Calculations on the point defect Si_Ge⁰ in GeSiW in C2/m (36-atom cell, from the pure elements) with PET-OMAD-S (machine-learned potential) yield a formation energy of -0.57 eV.

With AM05, we obtain for a neutral O vacancy (site 2 of 3) in Ta2O5 in Pbam (28-atom cell, O-rich) (remark: doubtful: it includes the strain energy of another functional's geometry) a formation energy of 6.43 eV.